Simulation summary

crystal	space group	system	method	result
ordered Sn₀.₅Ge₀.₂₅Si₀.₂₅O₂	C2	-0.75% biaxial strain in the (100) plane	DFT-PBEsol	lattice constant a 7.094 Å; lattice constant b 6.975 Å; lattice constant c 7.611 Å; density 4.111 g/cm³; mean distance to the nearest neighbour 1.741 Å; shortest distance from O to its first shell of neighbours 1.638 Å
CuSnO2	P4mm	-	PBE+D3(BJ)	lattice constant a 3.858 Å; lattice constant c 4.044 Å; density 5.909 g/cm³; mean distance to the nearest neighbour 2.035 Å; shortest distance from O to its first shell of neighbours 1.960 Å; longest distance from O to its first shell of neighbours 1.960 Å